Simulation summary

Rh2CuAl9 (P-3m1, trigonal) / r2SCAN+SOC / DOS within ~0.4 eV of EF: 0.410 states/eV per atom
PdAg (Pmma, orthorhombic) / vdW-DF-C09 / DOS within ~0.4 eV of EF: 0.603 states/eV per atom
Pt4Ni3PdSi4 (I-42m, tetragonal) / PBEsol / DOS within ~0.4 eV of EF: 0.179 states/eV per atom / polycrystalline shear modulus in the Voigt-Reuss-Hill approximation: 68.37 GPa / modulus of elasticity (Hill average): 186.5 GPa / ω_max(Γ) of the simulation cell: 458.0 1/cm / PtNiSi–PtPdSi mixing energy (P4/nmm endmembers as reference): 12.02 meV atom⁻¹ / Poisson's ratio from the Hill-averaged bulk and shear moduli: 0.364
Ba2IrNiO6 (Fm-3m, cubic) / PBEsol / DOS within ~0.4 eV of EF: 0.465 states/eV per atom / spin polarization near the Fermi level: 8.29 % / polycrystalline shear modulus in the Voigt-Reuss-Hill approximation: 70.54 GPa / modulus of elasticity (Hill average): 182.9 GPa / elastic constant C11: 219.7 GPa / elastic constant C12: 114.5 GPa
Ir6Zn3ZrAl2 (Immm) / BLYP / DOS within ~0.4 eV of EF: 0.240 states/eV per atom
MgMnPt2 (Pmmm, orthorhombic) / OFR2 / DOS within ~0.4 eV of EF: 0.337 states/eV per atom / highest spin magnetic moment among all atomic sites: 3.968 μ_B
Ta2Zr3VN6 (P-6m2, hexagonal) / HISS / DOS within ~0.4 eV of EF: 0.298 states/eV per atom
W2Mo4C5Si (P3m1, trigonal) / HSE06 / DOS within ~0.4 eV of EF: 0.247 states/eV per atom
TiMoNbC3 (C2) / r2SCAN+SOC / DOS within ~0.4 eV of EF: 0.388 states/eV per atom
PtCd2 (Fm-3m, cubic) / PBEsol (remark: doubtful) / DOS within ~0.4 eV of EF: 0.340 states/eV per atom
Li2CaMg3Au6 (Cmmm) / optB88-vdW / DOS within ~0.4 eV of EF: 0.320 states/eV per atom
MnAu4 (C2/m, monoclinic) / WC (remark: not the ground state) / DOS within ~0.4 eV of EF: 0.390 states/eV per atom / highest spin magnetic moment among all atomic sites: 4.025 μ_B [experimental value: MnAu4 (I4/m): ordered moment = 4.15 μB (for Mn, ordered alloy)]
BaFeRuO6 (P312, trigonal) / PBEsol (remark: doubtful) / DOS within ~0.4 eV of EF: 0.447 states/eV per atom / polycrystalline shear modulus in the Voigt-Reuss-Hill approximation: 39.52 GPa / modulus of elasticity (Hill average): 105.1 GPa / ω_max(Γ) of the simulation cell: 657.7 1/cm / highest spin magnetic moment among all atomic sites: 1.688 μ_B / BaRu2O6–BaFe2O6 mixing energy (P-31m endmembers as reference): -28.91 meV atom⁻¹
Al4N3As (Cm, monoclinic) / r2SCAN / DOS within ~0.4 eV of EF: 0.033 states/eV per atom / ω_max(Γ) of the simulation cell: 647.9 1/cm
Ti3Fe2Zn (P4/mmm, tetragonal) / N12 / DOS within ~0.4 eV of EF: 0.701 states/eV per atom
Ni2Ga2Si (C2/m, monoclinic) / HSE06 / DOS within ~0.4 eV of EF: 0.199 states/eV per atom
Ta2CN (Amm2, orthorhombic) / SOGGA / DOS within ~0.4 eV of EF: 0.328 states/eV per atom
HfZrPd3Ag (Imm2, orthorhombic) / HSEsol / DOS within ~0.4 eV of EF: 0.311 states/eV per atom / Hf2Pd3Ag–Zr2Pd3Ag mixing energy (P4mm endmembers as reference): 0.133 meV atom⁻¹
Lu3Sc3TaO12 (R3, rhombohedral) / r2SCAN (remark: doubtful: the average over energy may be far from the value at the Fermi level itself, and can even change the other way) / DOS within ~0.4 eV of EF: 0.535 states/eV per atom
FeRh2In (R-3m, rhombohedral) / r2SCAN (remark: not the ground state) / DOS within ~0.4 eV of EF: 0.592 states/eV per atom / ω_max(Γ) of the simulation cell: 215.2 1/cm / highest spin magnetic moment among all atomic sites: 3.552 μ_B
Lu3ScB8 (P6/mmm, hexagonal), -1% biaxial strain in the (11-20) plane / HSE06 / DOS within ~0.4 eV of EF: 0.219 states/eV per atom / strain energy per atom: 3.372 meV atom⁻¹ / mean in-plane stress σ∥ (positive = tensile): -5.043 GPa
Ti4PtS5Se5 (P3m1, trigonal) / rVV10 / DOS within ~0.4 eV of EF: 0.368 states/eV per atom / polycrystalline shear modulus in the Voigt-Reuss-Hill approximation: 24.06 GPa / modulus of elasticity (Hill average): 60.22 GPa / elastic constant C11: 122.1 GPa / elastic constant C12: 32.32 GPa / elastic constant C13: 18.31 GPa
ZrMoSi4C6 (Pmm2, orthorhombic) / WC / DOS within ~0.4 eV of EF: 0.201 states/eV per atom
NiCu2Ag2 (Cm, monoclinic) / PBEsol / DOS within ~0.4 eV of EF: 0.545 states/eV per atom / polycrystalline shear modulus in the Voigt-Reuss-Hill approximation: 40.46 GPa / modulus of elasticity (Hill average): 111.6 GPa / ω_max(Γ) of the simulation cell: 220.1 1/cm / NiCu4–NiAg4 mixing energy (I4/m endmembers as reference): 74.29 meV atom⁻¹ / Poisson's ratio from the Hill-averaged bulk and shear moduli: 0.379
Ni8B3C (P422) / HISS / DOS within ~0.4 eV of EF: 0.316 states/eV per atom
Ti3W3Al2C4 (P-3m1, trigonal) / HSE06 / DOS within ~0.4 eV of EF: 0.318 states/eV per atom
indium (R-3m, rhombohedral) / HSE06 / DOS within ~0.4 eV of EF: 0.335 states/eV per atom
SrIrZn2 (Cm, monoclinic) / HSE06 / DOS within ~0.4 eV of EF: 0.405 states/eV per atom
CaF2-type nickel disilicide / LAK / DOS within ~0.4 eV of EF: 0.264 states/eV per atom
PdIn2 (I4/mcm, tetragonal) / rSCAN / DOS within ~0.4 eV of EF: 0.375 states/eV per atom
ordered YNi2GeSb0.5As0.5 (Amm2, orthorhombic) / LDA / DOS within ~0.4 eV of EF: 0.497 states/eV per atom / YNi2GeAs–YNi2GeSb mixing energy (I4mm endmembers as reference): 1.296 meV atom⁻¹
SrCo3O4 (P4/mmm, tetragonal) / PBEsol+SOC / DOS within ~0.4 eV of EF: 1.034 states/eV per atom / highest spin magnetic moment among all atomic sites: 1.638 μ_B / largest orbital moment magnitude on any atom: 0.108 μ_B